We ran DFT-PBE on the (11-20) surface of PdAg3 [P-6m2] (8.5 Å film) and found that its work function is 4.2 eV. We ran DFT-PBEsol on the (10-10) surface plane of Zr3CN2 [No. 164] (film 8.5 angstroms in thickness) and found that its work function is 3.6 eV. We ran DFT-PBE on the (100) surface plane of Ga2Sc2Li [No. 127] (film 10.3 angstroms in thickness) and found that its work function is 3.5 eV. We ran HSE06+D3(BJ)-ATM on a thin film exposing the (10-10) face of VSc2N3 (≈8-Å-thick layer, film plane {211} in the underlying cubic frame) (remark: doubtful: this k-mesh is coarse for a metal) and found that its work function is 2.8 eV. We ran DFT-PBE on the (11-20) surface plane of SnCdCu2 [No. 187] (film 6.3 angstroms in thickness) and found that its work function is 4.3 eV. We ran DFT-PBE on a thin film exposing the (10-10) face of Sn2CdNi (slab thickness of about 7 Å, surface indexed in the ordered cell) and found that its work function is 4.1 eV. We ran DFT (LDA) on the (110) surface plane of Heusler Pd2LiGe (film 8.5 angstroms in thickness) and found that its work function is 4.5 eV. We ran DFT (r2SCAN) on the (110) surface plane of pyrite-type CoTe2 (film 8.9 angstroms in thickness) and found that its work function is 4.8 eV.